DFT-PBEsol predicts that Ag3La (space group Fm-3m) has a ρ_calc of 8.822 g/cc, a mean distance to the closest neighbouring atom of 3.046 Å, an a of 7.035 Å and an Ag–neighbour distance averaged over the 8 closest atoms of 3.046 Å.

DFT-PBEsol predicts that Ti2SiGeN4O2 (space group P1) has a ρ_calc of 3.210 g/cc, a mean distance to the closest neighbouring atom of 1.748 Å, an a of 5.156 Å, a b lattice parameter of 5.655 Å, a lattice constant c of 5.675 Å and a Si–neighbour distance averaged over the 4 closest atoms of 1.713 Å.